First-principles data

As measured, CaSi2 (R-3m) has a formation enthalpy of -151.04 kJ/mol.
Task: estimate the r²SCAN result for CaSi2 in I4/mmm, No. 139.
Answer: formation energy from the elements 0.07 eV atom⁻¹

Q: What does GGA-PBE give for In2AlP2As in P3m1?
A: The formation energy from the elements is -0.33 eV atom⁻¹.

Q: What does PW91 give for MoTiC2 in P-3m1 (remark: doubtful: it includes the strain energy of another functional's geometry)?
A: The formation energy from the elements is -0.25 eV atom⁻¹.

Q: What does MACE-MPA-0 (machine-learned potential) give for Al2TaTi in P4/mmm, No. 123?
A: The formation energy from the elements is -0.32 eV atom⁻¹.